Computed values

crystal & system & method & remark & computed mean energy of the Pb s level in the gap (above the valence band edge) [eV] & computed bottom of the Pb s level in the gap (above the valence band edge) [eV] & computed top of the Pb s level in the gap (above the valence band edge) [eV] & filling of the Pb s level in the gap [%] & share on Pb of the Pb s level in the gap [%] \\
\hline
InGaZnO₄ (space group R3m) doped with 3.1×10²¹ cm⁻³ Pb on 25% of the Zn sites & host crystal with unmixed Ga and Zn layers at its undoped r2SCAN lattice constants, regularly spaced neutral dopants on sites with mirror symmetry only, without spin-orbit effects & DFT-r2SCAN & not checked against measurements; the host is distorted throughout the cell & 1.64 & 1.29 & 1.80 & 100 & 29 \\